Compound  Space group  System  Theory  Remark  Result
FeMn2Ni  P2/m  -  PBEsol  doubtful  ρ_calc 8.775 g/cm3; average nearest-neighbor distance ⟨d_NN⟩ 2.462 Å; lattice parameter along the a axis 4.265 Å; cell parameter along the b axis 2.471 Å; c-axis length 4.277 Å; angle β between the conventional lattice vectors a and c 109.6 degrees
spinel ZnGa2O4  -  +1% equibiaxial strain in (001)  HSE06  doubtful  hole effective mass (harmonic mean over directions) 1.494 m_0
Ca3Mg2Cu2P4  P-3m1  -  PBE0  -  computed minimum direct band gap 2.673 eV; median optical excitation energy 5.313 eV
Ru3Ir4Co  Amm2  +3% uniaxial strain along [100]  r²SCAN  -  lattice parameter along the a axis 3.897 Å; cell parameter along the b axis 7.513 Å; c-axis length 7.500 Å; ρ_calc 17.11 g/cm3; average nearest-neighbor distance ⟨d_NN⟩ 2.625 Å; minimum distance from Co to its nearest neighbors 2.641 Å